Simulation summary

gaseous Te(OH)(OMe), name: hydroxo(methoxo)tellurium by PBE0-D3(BJ)//ωB97X-D3(BJ) (remark: not checked against measurements) → vertical ionisation energy (VIE) 8.34 eV, adiabatic ionization energy 8.05 eV, AEA 1.15 eV, first VDE of the corresponding monoanion 2.60 eV
gaseous SiHFI2, name: fluorodiiodosilane by PBE0-D3(BJ)//ωB97X-D3(BJ) → vertical ionisation energy (VIE) 9.55 eV, adiabatic ionization energy 9.39 eV
gaseous AlH2(NH2), name: amidodihydridoaluminium by PBE0-D3(BJ)//ωB97X-D3(BJ) → vertical ionisation energy (VIE) 10.02 eV
gaseous Cu(acac)(SMe2), name: (acetylacetonato)(dimethyl sulfide)copper by B2GP-PLYP-D3(BJ)//ωB97X-D3(BJ) (remark: not checked against measurements; the double hybrid and the other functionals disagree) → vertical ionisation energy (VIE) 8.09 eV, adiabatic ionization energy 7.38 eV
gaseous Co(SiH3)(CO)3, name: tricarbonyl(silyl)cobalt by ωB97M-V//ωB97X-D3(BJ) (remark: not checked against measurements; the double hybrid and the other functionals disagree) → vertical ionisation energy (VIE) 7.92 eV, adiabatic ionization energy 7.13 eV, EA_v 0.82 eV, AEA 2.07 eV, first VDE of the corresponding monoanion 2.70 eV
gaseous GeCl2(NH2)2, name: diaminodichlorogermane by ωB97M-V//ωB97X-D3(BJ) (remark: not checked against measurements) → vertical ionisation energy (VIE) 10.51 eV, adiabatic ionization energy 9.51 eV, AEA 0.94 eV, first VDE of the corresponding monoanion 2.85 eV
gaseous Sb(OMe)3, name: trimethoxoantimony by B2GP-PLYP-D3(BJ)//ωB97X-D3(BJ) (remark: not checked against measurements) → vertical ionisation energy (VIE) 9.92 eV, adiabatic ionization energy 9.19 eV, AEA 0.16 eV, first VDE of the corresponding monoanion 1.91 eV
gaseous Te(vinyl)2, name: divinyltellurium by PBE0-D3(BJ)//ωB97X-D3(BJ) (remark: not checked against measurements) → vertical ionisation energy (VIE) 7.68 eV, adiabatic ionization energy 7.51 eV
gaseous PEt, name: ethylphosphorus by B2GP-PLYP-D3(BJ)//ωB97X-D3(BJ) (remark: not checked against measurements) → vertical ionisation energy (VIE) 8.85 eV, adiabatic ionization energy 8.14 eV, EA_v 0.59 eV, AEA 0.67 eV, first VDE of the corresponding monoanion 0.66 eV
gaseous Al(dmae), name: (2-dimethylaminoethoxo)aluminium by PBE0-D3(BJ)//ωB97X-D3(BJ) (remark: not checked against measurements) → vertical ionisation energy (VIE) 7.05 eV, adiabatic ionization energy 6.68 eV
gaseous ZrBr4, name: zirconium tetrabromide by r²SCAN-D4//ωB97X-D3(BJ) → vertical ionisation energy (VIE) 10.16 eV
gaseous Si(O)H(OH), name: hydrido(hydroxo)oxosilicon by r²SCAN-D4//ωB97X-D3(BJ) (remark: not checked against measurements) → vertical ionisation energy (VIE) 10.90 eV, adiabatic ionization energy 10.41 eV, AEA 0.68 eV, first VDE of the corresponding monoanion 1.66 eV
gaseous TaF3, name: tantalum trifluoride by CCSD(T)//ωB97X-D3(BJ) (remark: not checked against measurements) → vertical ionisation energy (VIE) 8.35 eV, adiabatic ionization energy 8.27 eV, EA_v 0.39 eV, AEA 0.76 eV, first VDE of the corresponding monoanion 1.41 eV
gaseous ZnEt(iBu), name: ethyl(isobutyl)zinc by r²SCAN-D4//ωB97X-D3(BJ) (remark: this method's mean absolute error is over its lab check's limit) → vertical ionisation energy (VIE) 8.17 eV
gaseous SnMe3, name: trimethyltin by CCSD(T)//ωB97X-D3(BJ) (remark: not checked against measurements) → vertical ionisation energy (VIE) 7.23 eV, adiabatic ionization energy 6.36 eV, EA_v 0.97 eV, AEA 1.63 eV, first VDE of the corresponding monoanion 2.03 eV
gaseous La(SH)2, name: bis(sulfanyl)lanthanum by B2GP-PLYP-D3(BJ)//ωB97X-D3(BJ) (remark: not checked against measurements) → vertical ionisation energy (VIE) 5.78 eV, adiabatic ionization energy 5.61 eV, EA_v 1.12 eV